Simulation summary

SiH$_3$Cl adsorbate on TaSi$_2$(10$\bar{1}$2), Si-terminated was studied in detailed balance with unit sticking on rev-vdW-DF2 (remark: this method missed its lab check on binding energies), where its log10 of the desorption rate constant in s⁻¹ at 200 °C equals 6.8, its log10 of the desorption rate constant in s⁻¹ at 300 °C equals 8.5 and its log10 of the desorption rate constant in s⁻¹ at 400 °C equals 9.6.